First-principles data

With LAK ΔSCF on r2SCAN geometries, we obtain for a Zn atom (neighbours O at 1.97, 2.04, 2.07 and 2.16 Å; H at 1.73 Å; nearest metal In at 2.99 Å; 1.52 Å from the defect) at an O vacancy holding one H (charge -1; as H on metal; the missing O was bonded to 1 In, 1 Ga and 1 Zn; nearest metals Zn at 1.5 Å, In at 2.1 Å, Ga at 2.5 Å, Zn at 3.3 Å and Zn at 3.4 Å) in amorphous oxide with a metal composition of In:Ga:Zn = 5:1:3 (remark: not checked against measurements; a learned potential made the glass; it may ionize in a larger cell; metals trap two of the electrons, and in HSE06 such forms are almost never as stable as charge +1; without the cell's charged background, about 0.2 eV higher per unit of positive charge) a Zn 2p XPS binding energy shift vs. the mean over Zn atoms in the defect-free film of -0.54 eV. Calculations on a Zn atom (with a share of the trapped electrons; neighbours O at 1.90, 2.08 and 2.35 Å; nearest metal Ga at 2.42 Å; 2.07 Å from the defect) at an O vacancy holding one H (charge -1; as H on metal; the missing O was bonded to 1 In, 1 Ga and 2 Zn; nearest metals Ga at 2.0 Å, Zn at 2.1 Å, Zn at 2.1 Å, In at 2.5 Å and Ga at 3.3 Å) in amorphous In-Ga-Zn oxide (In:Ga:Zn = 3:1:2) with LAK ΔSCF on r2SCAN geometries (remark: not checked against measurements; a learned potential made the glass; it may ionize in a larger cell; metals trap two of the electrons, and in HSE06 such forms are almost never as stable as charge +1; without the cell's charged background, about 0.2 eV higher per unit of positive charge) yield a Zn 2p XPS binding energy shift vs. the mean over Zn atoms in the defect-free film of -0.12 eV. Calculations on a Zn atom (with a share of the trapped electrons; neighbours O at 1.90, 2.02 and 2.09 Å; nearest metal Ga at 2.46 Å; 1.81 Å from the defect) at an O vacancy with one H 2.1 Å away (charge -1; as H on metal; the missing O was bonded to 1 Ga and 3 Zn; the metals nearest to the vacant site are Ga at 1.5 Å, Zn at 1.7 Å, Zn at 1.8 Å, Zn at 2.0 Å and Zn at 3.3 Å) in amorphous oxide with a metal composition of In:Ga:Zn = 1:1:2 with HSE06 ΔSCF on r2SCAN geometries (remark: not checked against measurements; a learned potential made the glass; it may ionize in a larger cell; metals trap two of the electrons, and in HSE06 such forms are almost never as stable as charge +1; without the cell's charged background, about 0.2 eV higher per unit of positive charge) yield a Zn 2p XPS binding energy shift vs. the mean over Zn atoms in the defect-free film of -0.04 eV. With r2SCAN ΔSCF, we obtain for a Zn atom (neighbours O at 1.94, 1.97, 2.01 and 2.03 Å; nearest metal Zn at 2.81 Å) in a-GaZnO (Ga:Zn = 1:5) (defect-free, melt-quenched sample 5) (remark: not checked against measurements; a learned potential made the glass) a Zn 2p XPS binding energy shift vs. the mean over Zn atoms in the defect-free film of 0.14 eV. Calculations on a Zn atom (bonded to 3 O at 1.98 to 2.23 Å and 1 Ga at 2.56 Å; 1.5 Å from the defect's centre; 6.5 Å into the amorphous InGa3Zn2O8 from the interface) at an O vacancy (charge 0; 6.5 Å into the amorphous InGa3Zn2O8 from the interface) in a stack of amorphous Al2O3 on amorphous InGa3Zn2O8 with HSE06 ΔSCF (remark: atoms' shifts narrowly missed their lab check; one small model of the interface) yield a Zn 2p chemical shift from the average binding energy in the bulk-like region of the amorphous InGa3Zn2O8 in the absence of the defect of 0.06 eV. With LAK ΔSCF on r2SCAN geometries, we obtain for a Zn atom (with a share of the trapped electrons; neighbours O at 1.92, 2.04 and 2.14 Å; nearest metal Ga at 2.35 Å; 2.36 Å from the defect) at an O vacancy holding one H (charge -1; as H on metal; the missing O was bonded to 2 Ga and 1 Zn; nearest metals Ga at 1.8 Å, Ga at 1.8 Å, Zn at 2.4 Å, Zn at 3.0 Å and Zn at 3.3 Å) in amorphous Ga-Zn oxide (Ga:Zn = 1:1) (remark: not checked against measurements; a learned potential made the glass; metals trap two of the electrons; without the cell's charged background, about 0.2 eV higher per unit of positive charge) a Zn 2p XPS binding energy shift vs. the mean over Zn atoms in the defect-free film of -0.09 eV. Calculations on a Zn atom (with a share of the trapped electrons; neighbours O at 1.95, 1.96 and 2.01 Å; nearest metal In at 2.77 Å; 2.07 Å from the defect) at an O vacancy (charge 0; the missing O was bonded to 2 In and 2 Zn; nearest metals In at 1.7 Å, Zn at 1.9 Å, Zn at 2.1 Å, In at 2.9 Å and Zn at 3.2 Å) in amorphous In-Zn oxide (In:Zn = 1:5) with r2SCAN ΔSCF (remark: not checked against measurements; a learned potential made the glass; it may ionize in a larger cell) yield a Zn 2p XPS binding energy shift vs. the mean over Zn atoms in the defect-free film of -0.01 eV. Calculations on a Zn atom (neighbours O at 1.93, 1.97, 2.06 and 2.09 Å; nearest metal Zn at 3.01 Å; 2.94 Å from the defect) at an O vacancy (charge +2; the missing O was bonded to 4 Zn; nearest metals Zn at 1.5 Å, Zn at 1.9 Å, Zn at 2.8 Å, Zn at 2.9 Å and Zn at 3.0 Å) in a-InZnO (In:Zn = 1:3) with LAK ΔSCF on r2SCAN geometries (remark: not checked against measurements; a learned potential made the glass; includes a lasting rearrangement of the glass; without the cell's charged background, about 0.2 eV higher per unit of positive charge) yield a Zn 2p XPS binding energy shift vs. the mean over Zn atoms in the defect-free film of 0.18 eV.